Simulation summary

MgHg3Se4 in Pm-3m; DFT-HSE06 (remark: doubtful: the cell and its end members may not have kept one structure); mixing enthalpy with respect to Fm-3m MgSe and Fm-3m HgSe: 22.03 meV atom⁻¹